Cu4ZnCdAl2Te8 (#38) was studied in MN12-SX, where its calculated band gap equals 0.00 eV.
In the lab, bulk Mg2Ge (Fm-3m) shows a band gap of 0.57 eV (0 K, indirect). Within HSE06, the (10-10) surface of Mg2Ge (magnesium germanide) (#189) (6.2-Å-thick slab) is found to have a calculated band gap of 0.00 eV.
Within r2SCAN, a CaAg4Zn2(101) slab (#139) (12.5-Å-thick slab) is found to have a calculated band gap of 0.00 eV.
The (11-20) surface of MgTi5 (P-6m2) (8.8 Å film) was studied in HSE06, where its calculated band gap equals 0.00 eV.
Within PBEsol+DMFT, HfCrAs (P-62m) is found to have a calculated band gap of 0.00 eV.
The (110) surface of Ti3Zn2Ga (P4/mmm) (7.9 Å film) was studied in HSE06, where its calculated band gap equals 0.00 eV.
Within HSE06, Ba3Cu2Si4 (#12) is found to have a calculated band gap of 0.00 eV.
Within HSE06, the (110) surface of MgScCuZn (F-43m) (4.5 Å film) is found to have a calculated band gap of 0.00 eV.